Relaxed structures from a DFT study of Zn on Hf's site near the interface of amorphous HfO2 on amorphous InGaZnO4

They can include metastable forms and reference structures, such as a clean host or a free molecule. Learned potentials proposed many of the starting structures, and made any amorphous part.

A periodic cell (Ga40Hf79In40O320Zn41, charge +1, net moment 1 μB), relaxed in HSE06:
520
Lattice="11 11 0 -11 11 0 0 0 26.3517" pbc="T T T"
O 9.118 9.409 0.001
O -4.963 8.398 0.143
O -3.147 12.022 0.078
O 6.09 8.49 0.225
In -9.337 9.34 0.209
In 1.715 9.296 0.245
O 7.968 12.348 0.221
O 4.361 5.766 0.439
O 4.309 16.797 0.431
O -5.83 11.082 0.469
O 4.947 11.296 0.459
Ga 0.849 4.358 0.69
O -7.606 8.334 0.665
O 3.454 8.32 0.669
Ga 0.8 15.396 0.688
O -0.644 5.576 0.871
In -1.518 13.217 0.883
O -0.711 16.648 0.87
In -1.228 2.051 1.022
Zn -5.726 13.011 0.997
Zn 4.947 13.206 1.026
O 0.159 18.971 1.054
O 0.161 7.982 1.176
O -3.357 9.759 1.54
Zn -4.076 7.396 1.603
Zn 6.853 7.369 1.624
O -3.848 5.249 1.737
O -3.845 16.404 1.692
In -6.124 9.553 1.814
In 4.91 9.568 1.752
In -1.309 9.546 1.879
O 0.882 10.249 1.946
O -10.201 10.274 1.911
Zn 7.262 11.862 1.918
In -9.048 12.01 1.934
In 1.695 12.115 1.881
O 0.578 13.895 1.95
O 1.779 16.411 1.937
O 0.73 2.787 1.956
O 1.807 5.362 2.006
In -1.259 20.557 1.962
Zn -3.685 11.577 2.093
Ga -2.021 5.455 2.227
In 3.625 6.587 2.221
O -7.328 13.155 2.193
O 3.361 13.249 2.152
Ga -2.045 16.568 2.23
In 3.599 17.614 2.211
O -2.276 7.363 2.29
O -2.352 18.579 2.325
O -4.389 13.38 2.402
Ga 0.6 17.806 2.423
Ga 0.654 6.801 2.519
O -1.684 11.864 2.629
O -1.774 3.594 2.688
O 9.248 11.752 2.722
O 6.001 13.112 2.721
O -1.87 14.71 2.677
O -5.68 7.719 2.797
O 5.293 7.72 2.827
O 6.707 10.241 2.756
O -7.723 10.46 2.847
Zn 2.978 3.777 2.881
Zn 2.811 14.89 2.912
O 3.505 10.541 2.951
Zn 6.185 15.077 3.033
Zn -4.776 15.178 2.961
O 2.036 7.86 3.093
O 1.962 18.814 3.115
O -5.112 10.829 3.399
O 4.514 4.853 3.47
O 4.462 15.847 3.453
O -0.538 5.907 3.633
Ga -9.244 9.613 3.584
Ga 1.922 9.684 3.563
O -0.625 17.007 3.592
Zn -6.68 11.964 3.706
Zn 4.295 12.246 3.67
In 0.132 3.851 3.786
In -0.025 14.897 3.777
O -0.889 9.304 3.928
Zn -2.843 13.418 3.903
O -0.795 20.262 3.989
O -9.764 11.572 4.124
O 1.296 11.634 4.097
Zn 8.408 13.423 4.122
O -3.367 5.992 4.55
In -1.97 7.598 4.517
O -3.388 16.977 4.525
O 2.002 3.937 4.565
Ga 6.899 10.318 4.572
In -0.777 11.34 4.579
O 1.822 15.13 4.568
In -1.977 18.596 4.573
In 10.223 11.268 4.689
In -5.284 7.106 4.765
In 5.727 7.181 4.781
O 3.604 6.741 4.935
Ga -4.154 10.335 4.856
O 6.902 14.322 4.938
O -3.803 8.592 5.022
O 3.642 17.697 5.017
O -4.239 14.263 5.051
O -0.797 2.599 5.188
O 7.218 8.63 5.152
O -2.816 11.638 5.228
O -0.835 13.619 5.18
O -8.852 9.402 5.421
O 2.102 9.435 5.418
O 5.419 11.087 5.406
O 8.126 11.555 5.355
O -7.23 12.712 5.394
O 3.733 13.209 5.374
In 3.644 4.755 5.547
In 3.595 15.614 5.563
Ga -3.715 4.829 5.917
Zn 5.578 13.14 5.891
Ga -3.766 15.811 5.899
Ga 2.946 7.948 6.091
In -8.911 11.572 6.091
In 2.059 11.766 6.059
Zn -5.545 13.116 6.099
Ga 2.988 18.937 6.145
O -5.369 5.508 6.342
O -5.013 11.048 6.335
O -5.387 16.6 6.314
O -1.082 7.496 6.439
O 0.015 10.77 6.473
O -1.11 18.494 6.491
O 0.066 21.716 6.536
O 4.708 8.427 6.631
O -6.262 8.408 6.737
Zn 0.376 8.81 6.725
Zn 0.372 19.765 6.823
Ga -0.392 14.059 6.921
Ga -0.353 3.013 6.957
Ga 4.884 10.215 6.969
Ga -3.231 11.934 7.086
Ga 7.798 11.802 7.248
O 0.098 4.735 7.363
O -2.615 4.854 7.389
O 1.785 7.394 7.369
O 0.036 15.758 7.448
O -2.674 15.859 7.383
O 1.788 18.433 7.418
Ga -6.093 10.079 7.477
O 1.038 1.914 7.606
O 3.293 4.438 7.559
Ga -1.194 6.077 7.553
O 3.235 10.814 7.591
O 1.017 12.967 7.551
O 6.548 13.182 7.552
O 3.23 15.502 7.606
Ga -1.271 17.086 7.611
Zn -5.435 6.906 7.721
Zn 5.56 6.997 7.703
O -7.816 10.697 7.724
O -4.495 13.197 7.715
O -1.757 2.112 7.804
O -1.789 13.141 7.771
Zn 1.761 5.569 8.072
O 8.74 10.477 8.091
O -2.494 10.553 8.052
Zn 1.708 16.612 8.104
O 6.18 10.627 8.179
In -0.567 11.372 8.422
In 10.552 11.408 8.513
O 7.226 7.232 8.634
O -3.797 7.251 8.676
O 0.664 9.526 8.779
In -3.183 3.414 8.893
In -3.19 14.443 8.921
O 0.643 20.523 8.876
O -5.202 10.364 9.033
Zn 2.1 2.269 9.148
In 7.61 9.156 9.125
Ga 2.46 10.044 9.141
Zn 2.048 13.332 9.104
Ga 4.234 4.523 9.234
O 4.501 6.433 9.191
In -3.391 9.154 9.247
Zn 5.505 12.312 9.244
Ga 4.201 15.524 9.248
O -0.703 6.626 9.299
Ga -8.576 9.973 9.278
O 4.534 17.407 9.272
O -0.744 17.659 9.346
Zn -5.468 12.346 9.438
O -7.011 13.668 9.548
O 3.976 13.666 9.495
Ga -0.034 8.302 10.003
O -7.324 8.877 10.028
O 3.659 8.923 9.957
O 6.147 15.449 9.964
O -4.88 15.498 9.963
O 2.417 5.36 10.066
O 2.413 16.393 10.131
Ga -0.085 19.319 10.084
O 2.127 11.488 10.166
O 7.152 12.88 10.199
O -8.83 11.459 10.271
O -3.821 12.969 10.298
O -0.902 11.892 10.378
O -0.889 0.943 10.454
In -4.642 6.571 10.536
In 6.337 6.614 10.51
Ga 3.163 7.116 10.462
O -2 3.937 10.592
O -1.658 8.975 10.556
O -2.006 14.961 10.618
Ga 3.185 18.113 10.562
O -1.718 20.01 10.591
Ga -1.346 5.658 10.756
Ga -1.37 16.679 10.798
O 1.414 2.735 10.941
O 6.448 8.828 10.85
O 1.391 13.747 10.908
O 1.434 7.866 11.031
O 4.952 11.501 10.971
O -4.456 8.75 11.077
Ga -6.03 9.806 11.108
O 1.419 18.896 11.074
Ga 4.861 9.707 11.211
O -5.943 11.636 11.284
In 8.31 11.628 11.333
In -2.666 11.679 11.36
Zn 0.671 11.607 11.508
In 3.417 12.801 11.469
Ga 1.743 4.395 11.617
O -2.79 6.41 11.585
Zn -10.311 11.627 11.575
In -7.57 12.848 11.565
Zn 6.818 14.358 11.632
Ga 1.742 15.38 11.637
O -2.824 17.452 11.598
Zn -4.2 14.381 11.69
O 4.544 6.753 11.772
O 0.025 5.169 11.88
O -6.413 6.708 11.871
O 0.016 16.175 11.896
O 3.533 3.937 12.138
O 3.549 14.871 12.103
In -1.137 3.216 12.449
In -2.376 8.426 12.496
In -1.115 14.226 12.459
In -2.336 19.465 12.532
O 0.286 20.937 12.547
O 0.389 9.958 12.557
O -6.693 9.401 12.799
O 7.941 13.152 12.835
Ga 4.475 5.293 12.855
Ga 1.095 8.31 12.928
O 4.366 9.434 12.935
O -3.042 13.166 12.894
Ga 4.507 16.18 12.865
Ga 1.087 19.319 12.947
O -2.843 10.492 12.989
O 7.942 10.484 12.969
O 6.228 15.503 13.128
O -4.808 15.56 13.116
O -0.172 1.588 13.21
O -0.164 12.567 13.163
O -0.566 7.478 13.318
O -8.321 12.025 13.315
O 2.723 12.037 13.27
O -0.568 18.468 13.332
O 2.059 6.727 13.446
O 2.045 17.692 13.433
Zn -5.413 8.244 13.515
O 1.244 3.941 13.59
O 1.237 14.911 13.575
Zn -3.207 5.775 13.68
Zn -3.223 16.8 13.681
O -3.705 7.619 13.815
O 7.329 7.659 13.822
Zn 5.697 8.471 13.839
Zn -0.679 10.72 13.919
O -1.559 4.6 13.968
Zn 10.392 10.74 13.978
O -1.569 15.601 13.968
Hf 0.282 5.731 14.109
Zn -7.672 10.329 14.133
Hf 0.268 16.712 14.106
Zn 3.251 10.357 14.191
Hf 1.492 13.111 14.446
Hf 1.484 2.154 14.455
Hf -3.535 11.972 14.624
Hf 7.43 11.954 14.594
O 4.313 5.589 14.687
O 4.296 16.504 14.69
O 1.893 19.861 14.711
O 1.897 8.872 14.757
O -5.312 13.269 15.073
O 5.686 13.254 15.08
Hf 3.031 18.131 15.239
Hf 3.051 7.199 15.294
O -6.237 8.196 15.337
O 9.002 10.901 15.312
O -1.991 10.892 15.364
Hf 5.701 15.233 15.402
Hf -5.32 15.253 15.373
O 4.779 8.263 15.528
O -10.294 11.321 15.512
O 0.696 11.312 15.493
O -3.619 5.185 15.635
O -3.618 16.146 15.607
O -4.876 10.837 15.72
O 6.109 10.82 15.719
O -2.518 13.349 15.712
O 8.471 13.363 15.673
O 1.695 5.71 15.815
O 2.927 13.629 15.837
O 1.691 16.666 15.807
O 0.148 2.806 15.926
O -0.757 6.005 15.889
O -8.082 13.634 15.853
O 0.156 13.784 15.915
O -0.753 17.002 15.886
O -7.619 10.739 16.045
O 3.31 10.808 16.087
Hf -1.795 4.285 16.169
Hf -1.783 15.271 16.162
Hf -0.984 1.181 16.527
Hf -6.445 12.266 16.514
Hf 4.557 12.264 16.542
Hf -0.956 12.155 16.556
Hf -9.645 9.721 16.683
Hf 1.333 9.748 16.733
Hf -5.125 9.045 16.788
O 7.552 7.816 16.905
O -3.459 8.038 16.956
Hf 6.024 9.11 17.005
O -0.173 8.258 17.136
O 2.442 18.857 17.107
O -0.155 19.251 17.094
O 2.43 7.865 17.174
O -5.569 15.325 17.323
O 5.439 15.305 17.343
Hf 0.619 6.41 17.426
Hf 0.638 17.403 17.416
Hf 1.772 3.341 17.483
Hf 1.802 14.346 17.468
O -0.081 15.332 17.634
O -0.111 4.335 17.664
O 10.398 10.587 17.746
O -0.5 10.606 17.804
O -2.677 4.619 17.948
O -5.877 7.417 17.927
O -2.657 15.617 17.929
O -5.144 12.479 18.036
O 5.189 7.507 18.071
O 5.925 12.511 18.051
Hf -4.216 17.103 18.143
Hf -1.958 19.678 18.086
Hf -4.237 6.115 18.176
Hf -1.927 8.751 18.154
O -1.672 1.937 18.274
O 7.588 10.081 18.267
O -8.739 10.255 18.338
O -1.623 12.962 18.299
O -7.519 13.305 18.271
O 3.525 13.284 18.258
O 2.225 10.253 18.402
O -5.886 9.929 18.516
O 2.134 16.145 18.537
O 1.023 1.932 18.612
O 2.105 5.149 18.555
O 4.969 10.039 18.565
O -3.026 10.394 18.562
O 1.084 12.991 18.669
Hf -7.434 8.491 19.006
Hf 3.547 8.527 19.055
Hf -5.764 14.224 19.141
O -2.858 7.192 19.233
Hf 5.263 14.231 19.177
O -2.828 18.159 19.217
Hf -1.188 3.734 19.285
O -0.399 6.183 19.316
Hf -1.148 14.751 19.272
O -0.395 17.132 19.301
Hf 9.893 11.395 19.605
O -5.147 5.301 19.717
O 1.694 7.792 19.744
Hf 6.312 11.255 19.693
Hf -1.308 11.394 19.653
Hf -8.407 11.835 19.677
Hf 2.6 11.848 19.69
O -5.167 16.29 19.706
O 1.688 18.756 19.658
Hf -4.672 11.251 19.751
O -0.985 20.083 19.869
O -0.991 9.041 19.976
O -4.155 13.476 20.16
O 6.858 13.529 20.257
Hf 1.395 16.773 20.342
Hf 1.375 5.783 20.366
O -6.428 12.265 20.377
O 4.596 12.289 20.38
O -2.354 4.739 20.54
O -2.374 15.724 20.499
O -7.977 9.902 20.607
O 8.189 11.04 20.642
O -10.321 11.188 20.555
O 0.541 11.201 20.635
O -1.207 2.138 20.713
O 0.401 4.056 20.712
O -6.741 7.579 20.66
O 4.292 7.625 20.732
O 3.024 9.948 20.662
O 0.433 15.035 20.694
O -1.303 13.201 20.774
O -6.814 14.822 20.787
O 4.193 14.83 20.807
Hf -1.737 6.648 20.923
O -2.882 11.165 20.929
Hf -1.735 17.602 20.9
Hf 0.842 20.144 21.023
Hf 0.818 9.153 21.067
O -4.999 9.913 21.445
O -8.71 13.027 21.372
O 2.313 12.986 21.41
O 6.087 9.954 21.484
Hf 4.686 5.687 21.563
Hf 4.664 16.725 21.609
Hf -3.428 14.483 21.733
O 0.148 18.055 21.715
Hf -3.453 3.579 21.817
O 0.16 7.03 21.764
O -3.089 18.786 21.805
Hf 0.41 2.282 21.891
O -3.044 7.819 21.897
Hf 0.406 13.252 21.858
O 2.562 5.931 21.972
O 2.518 16.912 21.988
Hf 8.076 9.758 22.212
O -4.506 5.221 22.312
Hf -6.8 9.223 22.254
Hf 4.26 9.227 22.262
Hf -6.863 13.321 22.319
Hf 4.158 13.343 22.337
O -4.479 16.155 22.275
O -0.764 20.81 22.347
Hf -3.084 9.773 22.402
O 2.104 8.693 22.628
O -0.911 9.568 22.606
O 2.077 19.673 22.614
O -6.968 11.228 22.844
O -2.031 16.579 22.811
O -2.076 5.588 22.852
O 4.179 11.245 22.864
O -4.825 13.401 22.872
O 6.213 13.399 23.013
O -5.92 7.401 23.089
O 5.245 7.466 23.146
O -2.155 2.824 23.191
O 4.166 4.287 23.207
O 4.151 15.283 23.225
O -2.302 13.902 23.307
Hf 1.548 6.966 23.438
Hf 1.489 17.948 23.418
O 0.575 0.856 23.463
O 0.479 3.44 23.531
O 0.571 11.844 23.462
O 0.402 14.426 23.499
Hf -3.723 17.623 23.505
Hf -3.77 6.74 23.589
O 8.43 11.153 23.854
O -2.492 11.12 24.027
O -3.769 8.783 24.12
O -2.069 19.481 24.051
O 7.498 8.68 24.166
Hf -1.279 4.42 24.305
Hf 10.306 10.46 24.325
O -7.746 13.119 24.299
O 3.21 13.1 24.28
Hf -0.607 10.438 24.402
Hf -1.329 15.436 24.389
O -7.055 9.284 24.499
O 3.988 9.267 24.498
O 0.106 6.036 24.608
O -4.891 11.298 24.581
Hf 7.438 12.95 24.601
Hf -3.693 12.961 24.589
O 0.021 17.117 24.61
O 3.009 6.386 24.672
O 2.916 17.38 24.683
O -5.14 5.901 24.917
O 0.609 8.637 24.918
Hf -6.883 11.243 24.878
Hf 4.03 11.24 24.872
O -5.113 16.835 24.897
O 0.447 19.76 24.899
Hf 1.212 2.064 25.001
O 6.095 11.3 25.017
Hf 1.168 13.102 24.984
Hf 4.008 4.376 25.168
O -2.517 6.451 25.247
Hf 3.936 15.432 25.186
O -2.891 3.742 25.342
Hf 4.614 7.439 25.343
Hf -6.456 7.462 25.335
O -2.565 17.154 25.263
O -5.449 14.083 25.74
O -2.747 14.51 25.686
Zn 7.292 9.896 25.793
Hf -3.732 10.015 25.811
Hf -1.028 18.387 25.811
O -0.204 0.76 25.887
O -0.299 3.313 25.924
Hf -0.852 7.277 25.878
O -1.686 9.276 25.926
O 5.448 14.204 25.86
O -0.275 14.381 25.891
O 2.243 3.734 25.995
O -0.225 11.854 25.963
O 2.212 14.726 26
O 2.296 11.341 26.065
O -8.631 11.404 26.133
Zn -4.116 15.794 26.225
Zn -4.244 4.789 26.254
